First-principles data

Q: What does r²SCAN give for NaCa$_{2}$TcH$_{6}$ in Fm$\bar{3}$m, cubic?
A: The principal EFG component V$_{zz}$ at the Na site is 0.00 ×10²¹ V/m², the principal EFG component V$_{zz}$ at the Ca site is 0.00 ×10²¹ V/m², the principal EFG component V$_{zz}$ at the Tc site is 0.00 ×10²¹ V/m², the principal EFG component V$_{zz}$ at the H site is 1.19 ×10²¹ V/m², the electric field gradient asymmetry η at the hydrogen nucleus is 0.00 and the H quadrupolar coupling constant C$_{Q}$ (absolute value) is 0.082 MHz.

Task: estimate the r²SCAN result for FePd$_{12}$Ag$_{3}$ in P4/mmm, tetragonal.
Answer: principal EFG component V$_{zz}$ at the Fe site -1.05 ×10²¹ V/m² and electric field gradient asymmetry η at the iron nucleus 0.00

Q: What does r²SCAN give for CeMg$_{2}$H$_{7}$ in P4$_{1}$2$_{1}$2, tetragonal?
A: The principal EFG component V$_{zz}$ at the Mg site is -0.42 ×10²¹ V/m², the electric field gradient asymmetry η at the magnesium nucleus is 0.80, the Mg quadrupolar coupling constant C$_{Q}$ (absolute value) is 2.04 MHz and the highest zero-field quadrupole resonance frequency of the Mg nuclei is 0.557 MHz.

Task: estimate the r²SCAN result for α-KB$_{3}$H$_{8}$.
Answer: principal EFG component V$_{zz}$ at the K site 1.11 ×10²¹ V/m², electric field gradient asymmetry η at the potassium nucleus 0.32, K quadrupolar coupling constant C$_{Q}$ (absolute value) 1.62 MHz and highest zero-field quadrupole resonance frequency of the K nuclei 0.826 MHz